DFT results

Task: estimate the r2SCAN+rVV10 result for TaMnAs₂F (Ima2).
Answer: magnetic moment per atom 0.00 Bohr magnetons per atom

Q: What does DFT-HSE06 give for ThBi<sub>2</sub>Cs<sub>2</sub>Se<sub>6</sub> (P-31m, #162)?
A: The calculated E<sub>g</sub> (direct) is 2.42 eV.

Task: estimate the DFT-PBE result for BaI<sub>2</sub>O<sub>6</sub> (Fdd2, #43).
Answer: calculated E<sub>g</sub> (direct) 4.04 eV

Q: What does DFT-r2SCAN give for ReIr (Pmma) (no spin)?
A: The atomic volume is 14.3 Å³/atom.

Task: estimate the DFT-r2SCAN result for PdK<sub>2</sub>H<sub>4</sub> (I4/mmm, #139).
Answer: E<sub>form</sub> -0.36 eV atom⁻¹

Q: What does a study of an altermagnet's splitting in HSE06 (with r2SCAN+U's k-mesh correction) give for Ni3(OH)2F4 (Pmn21) (remark: from a coarse k-mesh)?
A: The HSE06-calculated average altermagnetic (AM) splitting of opposite-spin bands is 0.018 eV.

Q: What does DFT-HSE06 give for GaLiSi<sub>2</sub>N<sub>4</sub> (Pc, #7)?
A: The calculated E<sub>g</sub> (direct) is 5.55 eV, the mass per unit volume is 3.96 g/cm3 and the formation energy ΔE<sub>cp</sub> relative to the most competing phases is 0 meV/atom.

Q: What does DFT-PBE give for BeThSi (P6<sub>3</sub>/mmc, #194)?
A: The atomic volume is 19.0 Å³/atom.

Q: What does the filling of voids (a learned potential's choice of filling) give for MgCu<sub>2</sub>O<sub>4</sub> (P-1, #2) (element: Li)?
A: The incorporated Li content x (atoms/f.u.) is 1.

Q: What does DFT-r2SCAN give for BeSiN2 (R3m)?
A: The E<sub>form</sub> is -1.23 eV atom⁻¹.

Task: estimate the DFT-r2SCAN result for CoS (Cccm, #66).
Answer: E<sub>form</sub> -0.23 eV atom⁻¹
Experiment gives CoS (β, P63/mmc) a formation enthalpy of -19.8 kcal/mol, or -0.429 eV/atom (298 K).

Q: What does DD-r2SCANH with spin-orbit coupling give for CsMgBr3 (Pm-3m)?
A: The DD-r2SCANH minimum direct gap minus fundamental gap is 0.24 eV.